{"formula": "Ba3Er2P4S16", "sg": "Pbcn", "xc": "vdW-DF2", "ΔHf [eV atom⁻¹]": -1.3}
{"formula": "K2PdSe10", "sg": "No. 55", "xc": "r²SCAN", "ΔHf [eV atom⁻¹]": -0.5}